{"formula": "gaseous CuCp(N2)", "case": "name: (cyclopentadienyl)(dinitrogen)copper", "xc": "binary-encounter-Bethe (BEB) theory on Hartree-Fock orbitals with an ωB97M-V threshold", "remark": "not checked against measurements; Hartree-Fock's electronic state may differ from DFT's", "peak total electron-impact ionization cross section [Å²]": 15.6, "electron energy at the peak of the ionization cross section [eV]": 88}
{"formula": "gaseous Hf(OMe)2", "case": "name: dimethoxohafnium", "xc": "binary-encounter-Bethe (BEB) theory on Hartree-Fock orbitals with an ωB97M-V threshold", "remark": "not checked against measurements; Hartree-Fock's electronic state may differ from DFT's", "peak total electron-impact ionization cross section [Å²]": 13.6, "electron energy at the peak of the ionization cross section [eV]": 73}
{"formula": "gaseous IrCp(C2Me2)(CO)", "case": "name: (2-butyne)(carbonyl)(cyclopentadienyl)iridium", "xc": "binary-encounter-Bethe (BEB) theory on Hartree-Fock orbitals with an ωB97M-V threshold", "remark": "not checked against measurements; Hartree-Fock's electronic state may differ from DFT's", "peak total electron-impact ionization cross section [Å²]": 28.7, "electron energy at the peak of the ionization cross section [eV]": 76}
{"formula": "gaseous GeMe3(OCH2CF3)", "case": "name: trimethyl(2,2,2-trifluoroethoxy)germane", "xc": "binary-encounter-Bethe (BEB) theory on Hartree-Fock orbitals with an ωB97M-V threshold", "remark": "not checked against measurements", "peak total electron-impact ionization cross section [Å²]": 18.9, "electron energy at the peak of the ionization cross section [eV]": 88}
{"formula": "gaseous MoEtCl4", "case": "name: tetrachloro(ethyl)molybdenum", "xc": "binary-encounter-Bethe (BEB) theory on Hartree-Fock orbitals with an ωB97M-V threshold", "remark": "not checked against measurements; Hartree-Fock's electronic state may differ from DFT's", "peak total electron-impact ionization cross section [Å²]": 21.4, "electron energy at the peak of the ionization cross section [eV]": 74}
{"formula": "gaseous CF3CN", "case": "name: trifluoroacetonitrile", "xc": "binary-encounter-Bethe (BEB) theory on Hartree-Fock orbitals with an ωB97M-V threshold", "peak total electron-impact ionization cross section [Å²]": 6.67}
{"formula": "gaseous P(OEt)3", "case": "name: triethoxyphosphine", "xc": "binary-encounter-Bethe (BEB) theory on Hartree-Fock orbitals with an ωB97M-V threshold", "remark": "not checked against measurements", "peak total electron-impact ionization cross section [Å²]": 22.7, "electron energy at the peak of the ionization cross section [eV]": 82}
{"formula": "gaseous CH2", "case": "name: methylene", "xc": "binary-encounter-Bethe (BEB) theory on Hartree-Fock orbitals with an ωB97M-V threshold", "peak total electron-impact ionization cross section [Å²]": 2.75}
{"formula": "gaseous ZnEt(NH2)", "case": "name: amido(ethyl)zinc", "xc": "binary-encounter-Bethe (BEB) theory on Hartree-Fock orbitals with an ωB97M-V threshold", "remark": "not checked against measurements", "peak total electron-impact ionization cross section [Å²]": 11.2, "electron energy at the peak of the ionization cross section [eV]": 78}
{"formula": "gaseous Ta(NEtMe)2", "case": "name: bis(ethylmethylamido)tantalum", "xc": "binary-encounter-Bethe (BEB) theory on Hartree-Fock orbitals with an ωB97M-V threshold", "remark": "not checked against measurements; Hartree-Fock's electronic state may differ from DFT's", "peak total electron-impact ionization cross section [Å²]": 26.4, "electron energy at the peak of the ionization cross section [eV]": 72}
{"formula": "gaseous GaCl(AsH3)", "case": "name: (arsine)chlorogallium", "xc": "binary-encounter-Bethe (BEB) theory on Hartree-Fock orbitals with an ωB97M-V threshold", "remark": "not checked against measurements", "peak total electron-impact ionization cross section [Å²]": 11.8, "electron energy at the peak of the ionization cross section [eV]": 62}
{"formula": "gaseous ZrCl2(NMe2)", "case": "name: dichloro(dimethylamido)zirconium", "xc": "binary-encounter-Bethe (BEB) theory on Hartree-Fock orbitals with an ωB97M-V threshold", "remark": "not checked against measurements; Hartree-Fock's electronic state may differ from DFT's", "peak total electron-impact ionization cross section [Å²]": 17.9, "electron energy at the peak of the ionization cross section [eV]": 72}